DFT results

| Compound | Symmetry | Method | Remark | Result |
|---|---|---|---|---|
| TiTa₂Si₂ | P4/mbm | r2SCAN meta-GGA | - | volume per atom 15.3 Å^3/atom |
| Sn₂Ge₂STeSe₂ | Pm | r2SCAN meta-GGA | doubtful: it includes the strain energy of another functional's geometry | formation enthalpy -0.28 eV atom⁻¹ |
| GaAlPSb | Pmm2 | rMGGAC | - | electron band mass 0.19 m0 |
| Ag₂LiSb | P6₃/mmc | HSE06 hybrid DFT | - | formation enthalpy -0.25 eV atom⁻¹ |